Computed values

MoOCl4 adsorbed on Mo(110) already carrying 10.7 Si adatoms per square nanometre, simulation cell of 1.12 nm² in the surface plane by rev-vdW-DF2 (remark: this method missed its lab check on clean surfaces; the surface itself rearranges; an adsorbed state may be short-lived; it may split as it lands; a ligand has nearly left the adsorbed molecule; the clean surface was searched harder than the layer) → ΔE_ads relative to the clean surface (positive = weaker adsorption) 3.52 eV
HI* on Rh(111) at an acac precoverage of 1.9 nm⁻², 1.57 nm² cell, acac: acetylacetonate by RPBE//rev-vdW-DF2 (remark: the same calculation in rev-vdW-DF2 missed its lab check on clean surfaces; an adsorbed state may be short-lived; the clean surface's cell may differ in width) → ΔE_ads relative to the clean surface (positive = weaker adsorption) 0.30 eV